First-principles data

Compound  Space group  System  Functional  Remark  Result
Ru3Ni5  #65  -  TM  -  density of states within about 0.2 eV of the Fermi energy 1.546 states/eV per atom
TiMo2TaSi4  #25  +2.4% biaxial strain in the (100) plane, other dimensions held  r²SCAN  doubtful  density of states within about 0.2 eV of the Fermi energy 0.416 states/eV per atom; strain energy 21.13 meV atom⁻¹